{"formula": "IrNiGe2", "sg": "P21/m", "case": "(010) surface, 3.6 Å film", "xc": "GGA-PBE", "remark": "doubtful: it includes the strain energy of another functional's geometry", "γ_surf [J/m²]": 1.1}
{"formula": "monoclinic C3 Ge2 Si6 Sn1", "sg": "No. 8", "case": "(010) surface plane, 10.8 Å thick layer", "xc": "GGA-PBE", "electronic density of states near the Fermi level (within about 0.2 eV) [states/eV per atom]": 0.243}
{"formula": "In2Al2As2PSb", "sg": "Amm2", "xc": "PET-OMAD-S (machine-learned potential)", "longitudinal sound velocity v_l (polycrystalline) [km/s]": 4.530, "polycrystalline transverse sound velocity [km/s]": 2.447, "Debye temperature from elastic constants [K]": 273.8}
{"formula": "FeSi-type OsSi", "sg": "P213", "xc": "GGA-PBEsol", "a-axis lattice constant [Å]": 4.749, "measured": "a = 4.729 Å (cubic)"}
{"formula": "In2O3 (indium(III) oxide)", "case": "film with its surfaces parallel to the (0001) planes, ~10 Å thick, outermost In replaced by Ga", "xc": "GGA-PBE", "E_vac − E_CBM [eV]": 5.3}
{"formula": "orthorhombic F4 Mg1 Zn1", "sg": "No. 65", "case": "(100) surface plane, 10.1 Å thick layer", "xc": "PBE0@PBE", "E_vac − E_CBM [eV]": 3.8}
{"formula": "trigonal Cd1 Mg1 O6 Zn4", "sg": "No. 156", "xc": "r2SCAN meta-GGA", "remark": "doubtful: it includes the strain energy of another functional's geometry", "enthalpy of formation [eV per atom]": -1.7}
{"formula": "rhombohedral InF3 (indium(III) fluoride)", "sg": "No. 167", "case": "point defect Sn_In, sublattice concentration 1/8", "xc": "PBEsol+D3", "remark": "doubtful", "total magnetization of the cell [Bohr magnetons]": 0.407, "maximum site-projected spin moment [Bohr magnetons]": 0.117}